Computed values

When NaYIn$_{2}$Br$_{6}$ (R3) is calculated with r²SCAN+rVV10+SOC, the calculated lowest direct bandgap is 3.458 eV.
When ordered GeS$_{0.25}$Se$_{0.25}$Te$_{0.5}$ (R3m) (-1% biaxial strain in the (0001) plane) is calculated with DFT-HSE06, the calculated lowest direct bandgap is 1.035 eV.
When C3S (P-43m) is calculated with DFT-HSE06, the calculated lowest direct bandgap is 4.926 eV, the polycrystalline shear modulus in the Voigt-Reuss-Hill approximation is 45.31 GPa, the Young's modulus E in the Hill approximation is 119.4 GPa, the C$_{11}$ is 146.6 GPa, the C$_{12}$ is 90.33 GPa and the C$_{44}$ is 62.38 GPa. In experiments on Ca3SiO5 (phase not stated), the Young's modulus is 135 GPa.
When Y$_{3}$Sc$_{2}$Al$_{2}$N$_{7}$ (I4/mmm) is calculated with DFT (LDA) (remark: doubtful: the gap is so narrow that the bands may be crossed or inverted), the calculated lowest direct bandgap is 0.060 eV.